Simulation summary

r²SCAN+rVV10 run on B₀.₅₉C₀.₂₈₉N₀.₁₂:H glass (17 at.% H, ρ = 2.634 g/cm³) (remark: a learned potential made the glass; the glass is under strong stress) finished: isotropic pressure = 18.4 GPa
r²SCAN+rVV10 run on zirconium yttrium oxide glass (Zr₀.₉₃Y₀.₀₇O₁.₉₆₅) (remark: a learned potential made the glass) finished: cv (harmonic, 500 K) = 0.541 J/g·K, cv (harmonic, 600 K) = 0.559 J/g·K
hybrid DFT (HSE06) run on Zr₂Al₂O₇ glass, Ag dopant on an Al site (remark: this method missed its lab check; a learned potential made the glass) finished: site-to-site standard deviation of the vertical transition level (+1 → 0) relative to the valence band maximum = 0.66 eV, site-to-site standard deviation of the vertical transition level (0 → -1) relative to the valence band maximum = 0.44 eV, site-to-site standard deviation of the vertical transition level (-1 → 0) relative to the valence band maximum = 0.49 eV, site-to-site standard deviation of the vertical transition level (-1 → -2) relative to the valence band maximum = 0.55 eV, site-to-site standard deviation of the vertical transition level (-2 → -1) relative to the valence band maximum = 0.26 eV
DFT (r2SCAN) run on ZrBaON glass (22.7 at.% Zr, 20.2 at.% Ba, 40 at.% O and 17.1 at.% N) (remark: a learned potential made the glass) finished: DC dielectric constant = 19.095